HISS gives Ba2Nb5O9 in P4/mmm, no. 123 a N(E) within ~0.4 eV of EF of 0.110 states/eV per atom.
MGGAC predicts that Y4P4Te3Se in Cm, no. 8 has a N(E) within ~0.4 eV of EF of 0.220 states/eV per atom.
PBEsol gives neutral Va_{C} in Y2PtNiC in P4/mmm, no. 123 (30 atoms/cell) a N(E) within ~0.4 eV of EF of 0.557 states/eV per atom.
r2SCAN predicts that Pt5Cu6 in P1 has a N(E) within ~0.4 eV of EF of 0.675 states/eV per atom.